Calculations on orthorhombic Hf2TiV3In2C2 in Fmmm, No. 69 with r2SCAN yield an average distance d_avg from V to the 2 nearest atoms of 2.021 Å.

With r2SCAN, we obtain for triclinic ordered In0.5Al0.25Ga0.25Se in P1, No. 1 (remark: doubtful: this method may have relaxed the cell to another structure than the given one) a calculated Eg of 0.9 eV.